## V2ZnN in P63/mmc, neutral V vacancy, 32-atom cell
HISS results
density of states N(E) averaged over approximately EF ± 0.4 eV: 0.401 states/eV per atom

## Mo3S3Br in R-3, #148
r2SCAN meta-GGA results
density of states N(E) averaged over approximately EF ± 0.4 eV: 0.567 states/eV per atom